Crystal & Space group & Case & Method & Remark & Theoretical band gap [eV] \\
\hline
PdFeOTe & P4/nmm & -1% uniaxial strain along [110] & hybrid DFT (HSE06) & doubtful: it relaxed to a cell whose proportions differ from the given one's by over 8% & 0.00 \\